* orthorhombic MnCu2GeS4, +1.5% [001]/[100] shear strain: PBE average nearest-neighbor distance ⟨d_NN⟩ 2.297 angstrom, shortest Cu–neighbor distance in the first coordination shell 2.300 angstrom, maximum distance from Cu to its first-shell neighbors 2.329 angstrom
* CsKF2 (space group R-3m): PBE m_e* 0.47 m0